Benchmark for RbCdI3·H2O (Cc)

Density: calculated: PBEsol 4.15 g/cm³; r2SCAN+rVV10 4.21 g/cm³ | expt.: 3.9 g/cm³ (single crystal, measured density)